DFT results

| Crystal | Case | Functional | Remark | log10 of the net rate per site in s⁻¹ at 250 °C, for this reaction in the absence of competing ones | log10 of the net rate per site in s⁻¹ at 400 °C, for this reaction in the absence of competing ones | log10 of the net rate per site in s⁻¹ at 550 °C, for this reaction in the absence of competing ones |
|---|---|---|---|---|---|---|
| clean (110) facet of W | reaction [S]* + SiH2I2 → I* + [S]SiH2I* at a full inhibitor layer of butanethiol (bound by BuSH → C4H9* + S* + ½ H2; 2.7 per nm²), 1.48 nm² surface unit cell, gas-phase pressure of 10 Pa | transition-state theory on rev-vdW-DF2//r²SCAN+rVV10 | not checked against measurements; the product can fall back, so it assumes a further step that takes 1 s; with estimated vibrations | -10.9 | -11.5 | -11.8 |